DFT results

HgZn3O4 (Pmn21) by r2SCAN => magnetization M 0.0 μB/atom
Nb3Mo2 (P-3m1) by r2SCAN+rVV10 => magnetization M 0.0 μB/atom